Compound  Symmetry  Case  Functional  Result
HfTiV2Se2Te6  P1  -  r2SCAN+D3(BJ)-ATM  magnetization M 0.24 μB per atom
C8H6Se2  P21/c  at 4 GPa  GLLB-SC  directionally averaged hole effective mass (harmonic mean) 1.924 mₑ
IrMo$_{3}$PtRu  Amm2, orthorhombic  at 16 GPa  AM05  D(E) averaged from about 0.4 eV below to about 0.4 eV above E$_{F}$ 0.746 states/eV per atom
O$_{6}$RuSr$_{2}$Ti  P4/mmm, tetragonal  P4/mmm order with 67% unlike pairs  r2SCAN+D3(BJ)  D(E) averaged from about 0.4 eV below to about 0.4 eV above E$_{F}$ 0.362 states/eV per atom